We ran DFT-PBEsol on ordered Sn0.75Si0.25O2 in P2 (remark: doubtful) and found that its hole effective mass (harmonic mean over directions) is 2.265 m_e. We ran DFT-PBE on O6 Pb1 Sn2 Sr1 in P4/mmm (in the SrPbRu2O6 lattice) and found that its average nearest-neighbor distance ⟨dNN⟩ is 2.151 Å and its average nearest-neighbor distance at the 6-coordinate Sn site is 1.990 Å.